{"compound": "monoclinic Pb3SSe2", "space_group": "C2/m", "system": "C2/m atomic arrangement", "method": "LAK", "computed band gap [eV]": 1.02}
{"compound": "orthorhombic PbZn2O3", "space_group": "Immm", "system": "at 2.5 gigapascals", "method": "hybrid DFT (HSE06)", "computed band gap [eV]": 2.75}
{"compound": "orthorhombic CuHg2GaSe4", "space_group": "Fmm2", "method": "SOGGA11-X", "computed band gap [eV]": 2.24}
{"compound": "tetragonal La2FeIn", "space_group": "P4/mmm", "method": "PBEsol+DMFT", "computed band gap [eV]": 0.00}
{"compound": "orthorhombic Ca2In", "space_group": "Cmcm", "system": "at 1.5 gigapascals", "method": "DFT-PBEsol", "computed band gap [eV]": 0.00}
{"compound": "tetragonal La2InO2", "space_group": "I4/mmm", "system": "under biaxial strain of +1.6% in the (001) plane", "method": "hybrid DFT (HSE06)", "computed band gap [eV]": 0.00}
{"compound": "cubic TiPdNi4", "space_group": "F-43m", "method": "HSEsol", "computed band gap [eV]": 0.00}
{"compound": "CuAu-ordered copper aluminium disulphide", "method": "GW (G0W0 from HSE06)", "computed band gap [eV]": 2.85, "experimental value": "CuAlS2 (I-42d): band gap 3.4 eV"}